Calculated properties

- Cl2I4Rb2Zr (C2/m, #12), (001) face, t_film = 19.2 Å: r2SCAN meta-GGA mean distance to the nearest neighbour 2.890 Å, distance between the film's outermost nuclei 16.61 Å, shortest distance between two atoms 2.420 Å
- rubidium trichlorostannate (RbSnCl3) (P21/m, #11), (100) face, t_film = 11.0 Å: HSE06 hybrid DFT mean distance to the nearest neighbour 2.660 Å, distance between the film's outermost nuclei 9.543 Å, shortest distance between two atoms 2.473 Å